Simulation summary

oxidative attack of aqueous H<sub>2</sub>O<sub>2</sub> on the Si–C bond of the Si(OSiH<sub>3</sub>)(OH)<sub>2</sub>-CH<sub>3</sub> cluster used to model a low-κ organosilicate, 3 extra explicit H2O, [etchant] = 1 M, multistep oxidation pathway by ωB97M-V/SMD//B3LYP-D4 (remark: this method missed its lab check; in ωB97M-V/SMD it lies below a neighboring minimum, so is no barrier from that side) => Gibbs activation energy ΔG‡ of TS1 measured from the separate reactants (2 H transfers with formation of the Si-O bond, 25 °C) 97.2 kJ/mol
amorphous In-Ga oxide (In:Ga = 2:1), O atom (bonded to 2 In and 1 Ga at 1.86 to 2.15 Å), defect-free, quenched sample 5 by r2SCAN (remark: such values missed their lab check; a learned potential made the glass) => C_Q(¹⁷O) 5.35 MHz, asymmetry η<sub>Q</sub> of the quadrupole coupling tensor 0.11
perovskite-phase SrZrO<sub>3</sub> with Ga occupying 1 of the Zr sites and F occupying 1 of the O sites in 8 formula units, most stable configuration found, fully relaxed, P1 symmetry, pseudocubic a ≤ b ≤ c by LDA (remark: not checked against measurements) => a-axis length 4.027 Å, b 4.030 Å, c 4.049 Å, cell volume per formula unit 65.70 Å³, average cation–anion–cation bond angle between linked octahedra 155.2 °, largest absolute difference between a cell angle and 90° 0.4 °
C in Fd-3m, no. 227, brittle cleavage parallel to the (311) crystallographic plane, cut between atomic planes 0.80 Å apart, reconstructed in a cell of 4.36 × 5.03 Å at 107° by PBEsol on rescaled r²SCAN geometries (remark: not checked against measurements; may be of another magnetic state) => work of cleavage into two relaxed surfaces with the energetically most favourable structure found at the r2SCAN level 9.42 J m-2
S-covered Al(100) at a coverage of 6.3 S atoms/nm², starting from the clean surface, reaction S(g) → S(surface), surface area of 1.27 nm² per cell by r²SCAN+rVV10 (remark: this method missed its lab check; a rebuilt layer, which a real surface needn't reach) => avg. reaction energy, zero to current coverage -5.12 eV
amorphous In-Ga mixed oxide with a molar In-to-Ga ratio of 1:2, O atom (bonded to 1 In and 2 Ga at 1.81 to 2.19 Å), pristine, quenched model 8 by HSE06 on r²SCAN geometries (remark: such values missed their lab check; a learned potential made the glass) => C_Q(¹⁷O) 5.85 MHz
TiN(100) clean surface, reaction ZrCp(NMe2)3 → Zr(C5H5)(NMe2)2* + NMe2* (dissociative adsorption), A = 1.16 nm² per surface cell by r²SCAN+rVV10 (remark: not checked against measurements; its electronic state is in doubt) => adsorption energy before reaction, E(adsorbed) − E(separated) -2.45 eV, product energy referenced to the separated reactants -2.86 eV, reaction energy relative to the separated reactants, product at the best site found -2.97 eV
m-HfO<sub>2</sub>, Hf-site Ag, charge +2, spin 1/2, about C1 symmetry, nucleus: O with 1 Ag at 2.07 Å and 3 Hf at 2.17 to 2.36 Å, 2.71 Å from the atom with the most spin by PBEsol on HSE06 geometries => ¹⁷O Fermi contact term -1.90 MHz, axial component of the ¹⁷O hyperfine tensor, (A∥ − A<sub>iso</sub>)/2 -4.46 MHz, ¹⁷O C<sub>Q</sub> -6.79 MHz, atomic spin population (Voronoi partitioning) 0.027 electrons
In<sub>2</sub>O<sub>3</sub> in the amorphous state, O atom (bonded to 4 In; 3.08 Å from the defect) at an O vacancy (charge 0; the missing O was bonded to 4 In; nearest metals In at 2.0 Å, In at 2.1 Å, In at 2.3 Å, In at 2.8 Å and In at 3.4 Å) by r2SCAN (remark: such values missed their lab check; a learned potential made the glass; the structure isn't a minimum in HSE06; it may ionize in a larger cell) => C_Q(¹⁷O) -1.47 MHz, asymmetry η<sub>Q</sub> of the quadrupole coupling tensor 0.48
substitutional fluorine impurity (F_O) in amorphous InGaZnO<sub>4</sub> prepared by melt quenching at 270 K/ps, O site originally coordinated by Zn (1.93 Å) and two In (2.06 and 2.13 Å) by r2SCAN (remark: a learned potential made the glass; not checked against measurements; one site in one model) => Fermi level, counted upwards from the conduction band minimum, at which the ion takes two electrons and parts into a neutral O vacancy and a distant ion (charge +1) 0.99 eV
ZnO, Zn-site Ba, charge state 0, 1×10²⁰ defects per cm³ by HSE06 (partly with r²SCAN force constants) + T-matrix and Boltzmann transport (remark: the same calculation in r2SCAN missed its lab check) => average inverse phonon lifetime due to defects at 1.5 THz 130 ns⁻¹, average inverse phonon lifetime due to defects at 2 THz 130 ns⁻¹, average inverse phonon lifetime due to defects at 3 THz 56 ns⁻¹, average inverse phonon lifetime due to defects at 4 THz 52 ns⁻¹
[VO(C<sub>6</sub>H<sub>4</sub>O<sub>2</sub>)(OH)<sub>2</sub>(H<sub>2</sub>O)]⁻(aq), distorted octahedral, singlet, ligand bound by 2 phenolic O; ligand, in any protonation state: catecholate by ωB97M-V/SMD//B3LYP-D4 with no outer waters => lowest Wiberg bond order from V to the ligand's phenolic O 0.56, highest Wiberg bond order from V to the ligand's phenolic O 0.58, V–O(oxo) WBI 1.96, V–OH Wiberg bond index (min) 0.82, maximum V–OH Wiberg bond index 0.84, Wiberg index of the vanadium–water bond 0.06
β-Si3N4(10-10) with 4.5 NH2 and 4.5 NH per nm², band of the antisymmetric deformation of CH3 bonded to Si (6 modes per cell) at the reacting site after the step N-H* + SiMe3(NMe2) → N-SiMe3* + HNMe2, 1.3 nm² cell by HSE06-D3(BJ) (remark: not checked against measurements; the product may have lower forms) => infrared intensity I<sub>⊥</sub> (per cell, field perpendicular to the surface plane) 6.2 km/mol
gaseous SeHCl, name: chlorohydridoselenium by binary-encounter-Bethe (BEB) theory on G0W0 levels//ωB97X-D3(BJ) (remark: not checked against measurements) => peak position of the electron-impact ionization cross section 62 eV
bare Pt(111) surface, C atom (in C3NiO3; bonded to O and Ni) of the adsorbed product of the step Ni(CO)4 → Ni(CO)3* + CO*, coverage = 0.94/nm2 by PBEsol ΔSCF on r²SCAN+rVV10 geometries (remark: not checked against measurements; the program warned about the relaxation's electronic state; the product may have lower forms) => C 1s BE shift (adsorbate-free surface WF added, ref. C bound to O and Ni in Ni(CO)<sub>4</sub> gas) -2.11 eV
an N vacancy near the interface of Si3N4 on the polar faces of Al0.25Ga0.75N, 5.0 Å into the amorphous Si3N4 from interface 1, the metal face, (0001), of Al0.25Ga0.75N against Si3N4, at a site bonded to 3 Si by HISS (remark: one site in one model; shallow levels aren't counted; includes a wider rearrangement of the stack; its rebonding leaves an atom further out short of a bond) => lowest-energy charge state with the Fermi level at the Al<sub>0.25</sub>Ga<sub>0.75</sub>N valence band edge 3 e, stable charge state at the CBM of Al<sub>0.25</sub>Ga<sub>0.75</sub>N -1 e